bare alpha-Al₂O₃(0001), reaction AlCl3(PMe3)2* + 3 H* (on O) → Al vacancy holding 3 H + AlCl3(PMe3)2(g) at a top Al atom (originally bonded to 3 O), surface area of 1.37 nm² per cell
functional: RPBE//r²SCAN+rVV10
remark: not checked against measurements; a state may be metastable
ΔE_des of the etch product: 0.24 eV

α-AlF₃(011̄2) carrying one AlF₃ adspecies, reaction Al(hfac)2* + F* → AlF(hfac)2(g) at the added Al atom (originally bonded to 5 F), surface area of 1.92 nm² per cell
functional: HSE06-D3(BJ)//r²SCAN+rVV10
remark: not checked against measurements; crowded by its periodic images
ΔE_des of the etch product: 3.16 eV

fluorinated β-Ga₂O₃(010) with 11.6 F/nm², reaction Ga(NH3)* + 3 F* → Ga vacancy + GaF3(NH3)(g) at a top Ga atom (originally bonded to 3 F and 2 O), surface area of 1.37 nm² per cell
functional: r²SCAN+rVV10
remark: not checked against measurements; the surface is metastable, as it has a lower form
ΔE_des of the etch product: 5.44 eV

amorphous HfO₂ surface with an F coverage of 6.7 nm⁻², reaction Hf(PMe3)2* + 4 F* → Hf vacancy + HfF4(PMe3)2(g) at a top Hf atom (originally bonded to 5 F and 1 O), surface area of 1.19 nm² per cell
functional: ωB97M-V//r²SCAN+rVV10
remark: not checked against measurements; a state may be metastable; crowded by its periodic images; one patch of a glass that a learned potential made; the surface is metastable, as it has a lower form
ΔE_des of the etch product: 4.30 eV

NiCl2(10-14), reaction Ni(CO)* + 2 Cl* → Ni vacancy + NiCl2(CO)(g) at a top Ni atom (originally bonded to 5 Cl), 1.44 nm² cell
functional: RPBE//r²SCAN+rVV10
remark: not checked against measurements; another spin state is close in energy
ΔE_des of the etch product: 1.12 eV

fluorinated wurtzite ZnO(101̄0) with 11.9 F/nm², reaction Zn(PEt3)* + 2 F* → Zn vacancy + ZnF2(PEt3)(g) at a top Zn atom (originally bonded to 4 F and 1 O), surface area of 1.34 nm² per cell
functional: RPBE//r²SCAN+rVV10
remark: not checked against measurements; a state may be metastable; the surface is metastable, as it has a lower form
ΔE_des of the etch product: 0.42 eV

(101̄4)-oriented CoCl₂ surface, reaction Co(CH3)* + Cl* → Co vacancy + CoCl(CH3)(g) at a top Co atom (originally bonded to 5 Cl), surface area of 1.49 nm² per cell
functional: HSE06-D3(BJ)//r²SCAN+rVV10
remark: not checked against measurements; another spin state is close in energy
ΔE_des of the etch product: 2.39 eV

LaF3(0001), reaction La(NMe2)3* → La vacancy + La(NMe2)3(g) at a top La atom (originally bonded to 9 F), 1.33 nm² cell
functional: ωB97M-V//r²SCAN+rVV10
remark: not checked against measurements; a state may be metastable
ΔE_des of the etch product: 5.47 eV

non-crystalline HfF₄, reaction Hf(hfac)3* + F* → Hf vacancy + HfF(hfac)3(g) at a top Hf atom (originally bonded to 6 F), surface area of 1.39 nm² per cell
functional: rev-vdW-DF2//r²SCAN+rVV10
remark: not checked against measurements; a state may be metastable; crowded by its periodic images; includes a rearrangement of the surface; one site of one small amorphous model
ΔE_des of the etch product: 1.52 eV

HfF₄(100) plus one HfF₄ unit, reaction Hf(acac)2* + 2 F* → HfF2(acac)2(g) at the added Hf atom (originally bonded to 6 F), surface area of 1.52 nm² per cell
functional: r²SCAN+rVV10
remark: not checked against measurements
ΔE_des of the etch product: 3.13 eV

β-ZrF₄(100) + 1 ZrF₄ unit, reaction Zr(OCH3)* + 3 F* → ZrF3(OCH3)(g) at the added Zr atom (originally bonded to 6 F), surface area of 1.54 nm² per cell
functional: rev-vdW-DF2//r²SCAN+rVV10
remark: not checked against measurements; a state may be metastable
ΔE_des of the etch product: 1.64 eV